First-principles data

According to r2SCAN, from the Fermi surface, Rh₃Re₂W (Pmma, #51) has a ⟨ħω_p⟩ of 5.40 eV.
According to r2SCAN, from the Fermi surface, AlFeZr (Imma, #74) has a ⟨ħω_p⟩ of 3.59 eV.
At the r2SCAN, from the Fermi surface level, Co₂Ta₃Si (Fd3̄m, #227) shows a ⟨ħω_p⟩ of 1.77 eV.
According to r2SCAN, from the Fermi surface, Al₇OsRu₅ (I4mm, #107) has a ⟨ħω_p⟩ of 5.60 eV.
According to r2SCAN, from the Fermi surface, Hf2CuAl3 (P63/mmc) has a ⟨ħω_p⟩ of 3.40 eV.
At the r2SCAN, from the Fermi surface level, MnFe5Co6 (Immm) shows a ⟨ħω_p⟩ of 5.71 eV.
According to r2SCAN, from the Fermi surface, Ni₅Zr (P6/mmm, #191) has a ⟨ħω_p⟩ of 4.13 eV.
At the r2SCAN, from the Fermi surface level, Co₃Ta₂Si (P6₃/mmc, #194) shows a ⟨ħω_p⟩ of 2.92 eV.